Computed values

Al1 Ba1 Ga1 Zn2 (space group I4mm) by DFT-r2SCAN -> N(EF) 0.43 per eV per atom
Au2 C1 La6 Pd1 (space group P2₁/c) by DFT-r2SCAN -> shortest La–C distance 2.61 Å, shortest La–Pd distance 2.94 Å, shortest La–Au distance 3.10 Å